Computed values

VMnB₃ [#63] / r2SCAN / largest atom-resolved magnetic moment: 2.21 Bohr magnetons / net magnetization: 0.00 T / absolute DOS spin polarization at E_F: 0.00 % / energetic preference for ferromagnetism over the lowest-lying alternative ordering: -23 meV per magnetic atom
MnFeSiO4 [Pnma] / r2SCAN+U / largest atom-resolved magnetic moment: 4.22 Bohr magnetons / net magnetization: 0.00 T / energetic preference for ferromagnetism over the lowest-lying alternative ordering: -18 meV per magnetic atom
LiCrTiO₄ [#95] / r2SCAN / largest atom-resolved magnetic moment: 2.35 Bohr magnetons / net magnetization: 0.00 T / energetic preference for ferromagnetism over the lowest-lying alternative ordering: -35 meV per magnetic atom
NaEuHg₆ [#187] / r2SCAN / largest atom-resolved magnetic moment: 6.90 Bohr magnetons / net magnetization: 0.42 T / absolute DOS spin polarization at E_F: 10 % / energetic preference for ferromagnetism over the lowest-lying alternative ordering: 5 meV per magnetic atom
Pt₇Sn₈ReS₈ [#1] / r2SCAN / largest atom-resolved magnetic moment: 1.30 Bohr magnetons / net magnetization: 0.00 T / energetic preference for ferromagnetism over the lowest-lying alternative ordering: -46 meV per magnetic atom
Sc2Al [P63/mmc] / r2SCAN / largest atom-resolved magnetic moment: 0.31 Bohr magnetons / net magnetization: 0.14 T / absolute DOS spin polarization at E_F: 53 % / energetic preference for ferromagnetism over the lowest-lying alternative ordering: 8 meV per magnetic atom
AgMnF4 [P21/c] / r2SCAN+U (remark: the magnetic order is undecided) / largest atom-resolved magnetic moment: 3.32 Bohr magnetons / net magnetization: 0.60 T / energetic preference for ferromagnetism over the lowest-lying alternative ordering: 0.0 meV per magnetic atom
Y₂TiN [#71] / r2SCAN+rVV10 (remark: the magnetic order is undecided) / largest atom-resolved magnetic moment: 0.18 Bohr magnetons / net magnetization: 0.04 T / absolute DOS spin polarization at E_F: 4 %
Cs8Cd7FeIn8F48 [Cm] / r2SCAN (remark: the magnetic order is undecided) / largest atom-resolved magnetic moment: 3.39 Bohr magnetons / net magnetization: 0.04 T / energetic preference for ferromagnetism over the lowest-lying alternative ordering: 0.0 meV per magnetic atom
Fe5CoGa6 [P2/m] / r2SCAN / largest atom-resolved magnetic moment: 2.65 Bohr magnetons / net magnetization: 0.00 T / absolute DOS spin polarization at E_F: 0.00 %
Sr7Mg16NiP16 [Cm] / PBEsol / largest atom-resolved magnetic moment: 0.84 Bohr magnetons / net magnetization: 0.00 T / energetic preference for ferromagnetism over the lowest-lying alternative ordering: -38 meV per magnetic atom
Pb2V3O9 [Cc] / r2SCAN+U / largest atom-resolved magnetic moment: 0.71 Bohr magnetons / net magnetization: 0.00 T / energetic preference for ferromagnetism over the lowest-lying alternative ordering: -1 meV per magnetic atom